Calculated properties

compound  system  theory  remark  result
amorphous Si4O5N2  one NH3 molecule  transition-state theory on r2SCAN+rVV10  not checked against measurements; a learned potential made the glass; may hold only below about 10^-3 Pa; uncertain by an order of magnitude or more; a real film may be far more permeable; in some cells a lower path may be missing, or one of the path's saddles is unconfirmed, so the barrier may be too low  base-10 logarithm of the dilute-gas permeability P in mol/(m s Pa) at 25 °C, median across 5 cells -33.5
Mo(110), with half a layer of O in threefold hollows (2×1), after adsorbing 3.6 Cl per nm²  reaction Cl(g) → Cl(surface), 1.12 nm² cell  r2SCAN+rVV10  this method missed its lab check; a rebuilt layer, which a real surface needn't reach  cumulative average reaction energy up to this coverage, starting from zero -3.99 eV
clean Ru(0001) surface  reaction HfCp(NMe2)3 → Hf(C5H5)(NMe2)2* + NMe2* (HfCp(NMe2)3 = (cyclopentadienyl)tris(dimethylamido)hafnium) at a full inhibitor layer of butylphosphonic acid (bound by BuPO3H2 → PC4H10O3* + ½ H2; 5.7 per nm²), A = 1.57 nm², P = 10 Pa  transition-state theory on rev-vdW-DF2//r2SCAN+rVV10  not checked against measurements; a surface atom is drawn up, over an unknown barrier; from a constrained structure, not a true saddle; the reference layer relaxed to a lower form; the top may be a constrained point on the way into the layer; with estimated vibrations  decadic logarithm of the rate coefficient in s⁻¹ for reaction out of the adsorbed state at 250 °C -53.7
the aqueous cleavage of the Si-O bond of Si(CH=CH2)(OH)2-OSiH3 (a cluster model of a low-k film or a silane's monolayer) by H3PO4  3 further explicit waters, etchant at 1 mol/L, an alternative to the lowest path found, associative path  ωB97M-V/C-PCM//B3LYP-D4  this method missed its lab check  ΔG‡ at 25 °C (maximum rise in G from the reactants or any prior minimum) 93.1 kJ mol⁻¹
H-covered RuAl(110) at a coverage of 4.0 H atoms/nm², starting from the clean surface  reaction H(g) → H(surface), cell area 1.00 nm²  r2SCAN+rVV10  this method missed its lab check; r2SCAN+rVV10's magnetism here may be an artefact  cumulative average reaction energy up to this coverage, starting from zero -3.15 eV
amorphous phase of In-Ga-Zn-O with 1:1:2 cation stoichiometry  O atom (bonded to 1 In, 1 Ga and 1 Zn at 1.82 to 2.10 Å), sample 2, generated by quenching, no defect introduced  r2SCAN with semicore states  such values missed their lab check; a learned potential made the glass  ¹⁷O quadrupolar coupling constant C_Q 4.74 MHz
β-Si3N4(0001) surface with 6.0 NH2 and 6.0 NH groups per nm²  etch step (*N)2(*NH)Si(NH2) + SF4(g) → (*N)2(*NH)SiF + SF3(NH2)(g) (SF4 replacing NH2), cell area 1.50 nm²  r2SCAN+rVV10  not checked against measurements  binding energy of the reactant on the surface before reaction (negative if bound) -0.67 eV; energy change of reaction, separated reactants to products after desorption -1.48 eV; reaction energy to the adsorbed products, referenced to the separated reactants, excluding desorption -2.27 eV; E_des of the gaseous product 0.78 eV
α-cristobalite SiO2(101) with 4.9 single silanols per nm²  etch step (*O)3Si(CF3) + HF(g) + H2O(g) → (*O)2SiF(CF3) + *OH + H2O(g) (HF breaking the Si-O back bond, with H2O as the proton's relay), 1.63 nm² cell  HSE06-D3(BJ)//r2SCAN+rVV10  not checked against measurements; the product is barely a minimum  E(adsorbed products) − E(separated reactants) 0.34 eV
CsCl-type NiAl(110) / B (6.9 atoms/nm²) / CsCl-type NiAl(110) stack  layers listed bottom to top, close-packed directions aligned  r2SCAN + Landauer transport  this method missed its lab check on sharp joins of pure metals; an idealized interface; a lower structure may exist  RA product 0.682 fΩ m²; mean electron reflectance 41.2 %; area-normalized Landauer conductance 0.6039 ×10¹⁵ S/m²
perovskite SrTiO3 with 4 Ti replaced by Zr in a supercell of 8 formula units  one quasi-random cell, stress-free, space group Cc  DD-PBE0 on r2SCAN+rVV10 geometries  not checked against measurements  computed E_g 4.36 eV
CH3N(CH)CH2CN(CH2)CH3 on Co(0001)  -  optB88-vdW//rev-vdW-DF2  the same calculation in rev-vdW-DF2 missed its lab check  formation energy referenced to gas-phase CH4, NH3 and H2 6.48 eV
TS3 (SiH(SiH3)2-GeH3 + HF, Si–Ge cleavage path, SiGe cluster model, aq.)  3 further explicit waters, etchant at 1 mol/L, associative path; at this point: H transfer  B3LYP-D4/C-PCM  -  Si-Ge bond distance (bond to the leaving group) 3.766 Å; magnitude of the imaginary vibrational frequency 354 cm^-1